Computed values

| Compound | Symmetry | System | Theory | Maximum PF/τ at room temperature [×10¹⁰ W/(m K² s)] | Maximum PF/τ at 600 K [×10¹⁰ W/(m K² s)] | Maximum PF/τ at 900 K [×10¹⁰ W/(m K² s)] |
|---|---|---|---|---|---|---|
| orthorhombic sodium aurate | Cmcm | positive charge carriers (holes) | HSE06 with spin–orbit coupling | 13 | 34 | 51 |